Simulation summary

formula	theory	remark	H(TS) − H(separated reactants) at 298 K on the singlet (S = 0) surface [kJ mol⁻¹]
gas-phase ligand exchange between InF₃ and GeH₄ to form InHF₂ and GeH₃F	ωB97M-V//ωB97X-D3(BJ)	not checked against measurements	9.4